Simulation summary

formula  system  method  remark  removal energy (at the easiest site found, with any ligands taken from the surface) [eV]
initially clean (100) surface of NbN after 5.2 N per nm² have each been replaced by 3 Cl  removal of one surface atom as NbCl(g), 0.78 nm² cell  RPBE//r2SCAN+rVV10  not checked against measurements; a rebuilt layer, which a real surface needn't reach; an upper bound; the slab may be too thin  4.03
initially bare cubic TaN(100), after adsorbing 20.8 O per nm²  removal of one surface atom as Ta(g), 0.77 nm² cell  r2SCAN+rVV10  not checked against measurements; a rebuilt layer, which a real surface needn't reach; an upper bound; r2SCAN+rVV10's magnetism here may be an artefact; the slab may be too thin; the starting surface has a lower form  10.94